C17H13CuN3O6 (No. 5)
functional: r2SCAN+rVV10
compression modulus: 23 GPa

Zr2ZnP (P21/m)
functional: r2SCAN meta-GGA
compression modulus: 138 GPa

Ba8AgGa2 intermetallic (No. 12)
functional: r2SCAN meta-GGA
compression modulus: 14 GPa

SrAg2SiSe2S2 (C2)
functional: r2SCAN meta-GGA
compression modulus: 46 GPa

Ba2MnO3 (barium manganese oxide) (No. 15)
functional: r2SCAN+U
compression modulus: 75 GPa

D022 TaGa3
functional: r2SCAN meta-GGA
compression modulus: 144 GPa

SrAu4In2Al intermetallic (No. 166)
functional: r2SCAN meta-GGA
compression modulus: 64 GPa

CrNb2O6 (chromium niobium oxide) (No. 136)
functional: r2SCAN+U
compression modulus: 238 GPa